Computed values

The (10-11) surface of Co2NiCu2 (R-3m) (4.3 Å film) was studied in DFT-PBEsol, where its average DOS within approximately ±0.2 eV of the Fermi level equals 1.103 states/eV per atom, its spin polarisation in the vicinity of the Fermi level equals -69.69 % and its highest spin moment of any atom equals 1.842 μB. Within HSE12s, GaIr2Ni5 (No. 69) is found to have an average DOS within approximately ±0.2 eV of the Fermi level of 0.706 states/eV per atom. Zr6GeSb2 (P-62m) was studied in DFT-PBEsol, where its average DOS within approximately ±0.2 eV of the Fermi level equals 0.445 states/eV per atom, its isotropic shear modulus μ (Hill approximation) equals 62.74 GPa, its Hill-averaged Young's modulus equals 161.4 GPa, its single-crystal elastic constant C11 equals 213.1 GPa, its single-crystal elastic constant C12 equals 97.02 GPa and its single-crystal elastic constant C13 equals 82.63 GPa. Within DFT-HSE06, the (1 0 0) facet of Al5W2 (No. 127) (18.2 Å thick) is found to have an average DOS within approximately ±0.2 eV of the Fermi level of 0.348 states/eV per atom. Within r²SCAN+SOC, the (010) surface of Sc3SiSe2 (C2/c) (17.2 Å film) is found to have an average DOS within approximately ±0.2 eV of the Fermi level of 0.390 states/eV per atom. Within DFT-PBEsol, the (1 0 0) facet of AsS2Y3 (No. 71) (7.9 Å thick) is found to have an average DOS within approximately ±0.2 eV of the Fermi level of 0.464 states/eV per atom. The (10-10) surface of TiIr3 (P63/mmc) (9.5 Å film) was studied in DFT-HSE06 (remark: doubtful), where its average DOS within approximately ±0.2 eV of the Fermi level equals 0.508 states/eV per atom. A (111) slab of In2NTi6 (thickness t ≈ 10 Å (ordered-cell indices), Al substitution at the outermost In sites) was studied in DFT-r2SCAN, where its average DOS within approximately ±0.2 eV of the Fermi level equals 0.775 states/eV per atom, its spin polarisation in the vicinity of the Fermi level equals -3.74 % and its highest spin moment of any atom equals 0.697 μB. Hf3NSi (No. 63) was studied in v2-sregTM, where its average DOS within approximately ±0.2 eV of the Fermi level equals 0.390 states/eV per atom. Within DFT-HSE06, the (100) surface of BaMg2AgGa (I4mm) (7.0 Å film) (remark: doubtful) is found to have an average DOS within approximately ±0.2 eV of the Fermi level of 0.657 states/eV per atom. Within HSE12s, the (10-10) facet of BaGe2Pd (No. 166) (12.4 Å thick) is found to have an average DOS within approximately ±0.2 eV of the Fermi level of 0.237 states/eV per atom. Within DFT-r2SCAN, a (010) film of Sr5Si4 (about 7 Å thick, with Ba for the outermost Sr) is found to have an average DOS within approximately ±0.2 eV of the Fermi level of 0.701 states/eV per atom. Within optB86b-vdW, L12 Fe3Ni is found to have an average DOS within approximately ±0.2 eV of the Fermi level of 1.491 states/eV per atom, a Fermi-surface average of v_F of 2.406 10⁵ m/s, a spin polarisation in the vicinity of the Fermi level of 14.24 % and a highest spin moment of any atom of 1.887 μB. HfSi2Ti2 (No. 127) was studied in DFT-r2SCAN, where its average DOS within approximately ±0.2 eV of the Fermi level equals 0.717 states/eV per atom. The (11-20) facet of GeLaSeY (No. 160) (6.3 Å thick) was studied in HSE12s, where its average DOS within approximately ±0.2 eV of the Fermi level equals 0.710 states/eV per atom. GaSi3Ti2 (No. 38) was studied in rMS-RPBEl, where its average DOS within approximately ±0.2 eV of the Fermi level equals 0.320 states/eV per atom. Al5Co4Pd (No. 123) was studied in DFT-HSE06, where its average DOS within approximately ±0.2 eV of the Fermi level equals 0.123 states/eV per atom. InNbZr2 (No. 123) was studied in rMS-RPBEl, where its average DOS within approximately ±0.2 eV of the Fermi level equals 1.009 states/eV per atom and its Fermi-surface average of v_F equals 3.464 10⁵ m/s. Within r²SCAN+SOC, CaSi4Sr (No. 119) is found to have an average DOS within approximately ±0.2 eV of the Fermi level of 0.258 states/eV per atom. Within DFT-r2SCAN, the (10-10) facet of C3Hf2V (No. 164) (5.5 Å thick) is found to have an average DOS within approximately ±0.2 eV of the Fermi level of 0.284 states/eV per atom. The (0001) facet of Pd2Sc2Sn (No. 166) (9.8 Å thick) was studied in DFT-PBEsol, where its average DOS within approximately ±0.2 eV of the Fermi level equals 0.763 states/eV per atom. A (11-20) slab of NiPd (approx. thickness 8 Å, Fe instead of the outermost Pd) was studied in DFT-PBEsol, where its average DOS within approximately ±0.2 eV of the Fermi level equals 1.129 states/eV per atom, its spin polarisation in the vicinity of the Fermi level equals -73.59 % and its highest spin moment of any atom equals 3.211 μB. The (0 1 0) facet of MoNb3Ta (No. 2) (10.3 Å thick) was studied in HISS+SOC, where its average DOS within approximately ±0.2 eV of the Fermi level equals 0.782 states/eV per atom. Within DFT-HSE06, Pd5Sn (R32) is found to have an average DOS within approximately ±0.2 eV of the Fermi level of 0.397 states/eV per atom. The (1 1 0) facet of MgScY2 (No. 123) (5.0 Å thick) was studied in DFT-r2SCAN, where its average DOS within approximately ±0.2 eV of the Fermi level equals 1.541 states/eV per atom. The (1 0 0) facet of InPt2Y2 (No. 127) (7.7 Å thick) was studied in DFT-r2SCAN (remark: doubtful), where its average DOS within approximately ±0.2 eV of the Fermi level equals 0.649 states/eV per atom. The (11-20) surface of Be2Hf (P6/mmm) (5.7 Å film) was studied in DFT-PBEsol, where its average DOS within approximately ±0.2 eV of the Fermi level equals 0.901 states/eV per atom. AgIrMoW (No. 51) was studied in HSEsol, where its average DOS within approximately ±0.2 eV of the Fermi level equals 0.460 states/eV per atom. Within DFT-r2SCAN, the (1 0 0) facet of AuNbRu (No. 63) (4.6 Å thick) is found to have an average DOS within approximately ±0.2 eV of the Fermi level of 0.871 states/eV per atom. Within mBEEF, Mg2LaInSi (I4mm) is found to have an average DOS within approximately ±0.2 eV of the Fermi level of 0.569 states/eV per atom. The (1 0 0) facet of CoFe5Mn2 (No. 107) (5.9 Å thick) was studied in DFT-r2SCAN, where its average DOS within approximately ±0.2 eV of the Fermi level equals 0.756 states/eV per atom, its spin polarisation in the vicinity of the Fermi level equals -60.37 % and its highest spin moment of any atom equals 3.926 μB. Within DFT-PBEsol, the (110) surface of FeNiCu2 (P4mm) (5.3 Å film) is found to have an average DOS within approximately ±0.2 eV of the Fermi level of 0.753 states/eV per atom, a spin polarisation in the vicinity of the Fermi level of -45.39 % and a highest spin moment of any atom of 2.889 μB.